Simulation summary

SiCl<sub>4</sub>/IrSi(011) (b < a < c setting, Si-terminated) with 10.2 P/nm² preadsorbed, lateral cell area: 1.57 nm² / rev-vdW-DF2 / max. Cl-Si bond length (adsorbate): 2.04 Å
Si2Cl6 adsorbed on Si-terminated tetragonal MoSi2(112) precovered with 8.1 CO per nm², 1.24 nm² cell / rev-vdW-DF2 (remark: the surface itself rearranges; the layer rearranges into a lower form than its reference; an adsorbed state may be short-lived; the layer has a lower arrangement that the search missed; may include a further rebuilding of the surface) / max. Cl-Si bond length (adsorbate): 2.07 Å / intramolecular Si–Si bond length of the adsorbed species: 2.34 Å
SiHCl3 adsorbed on Si-terminated TaSi2(10-12) precovered with 11.8 Si per nm², 1.53 nm² cell / rev-vdW-DF2 / max. Cl-Si bond length (adsorbate): 2.05 Å / Si–H bond distance in the adsorbate: 1.48 Å